Simulation summary

HISS run on orthorhombic Sn4Cd2Te5S (Cmmm, No. 65) (remark: doubtful: the cell and its end members may not have kept one structure) finished: enthalpy of mixing ΔH_mix from the I4/mmm end members Sn2CdS3 and Sn2CdTe3 = 19.11 meV per atom